Simulation summary

compound, symmetry, case, functional, remark, E_form [eV]
Lu₂O₂S (lutetium oxysulfide), "P3̄m1, trigonal", "neutral oxygen self-interstitial (Oᵢ), 30-atom cell, μ_i = μ_i(pure element)", SCAN+rVV10, doubtful: it includes the strain energy of another functional's geometry, -0.53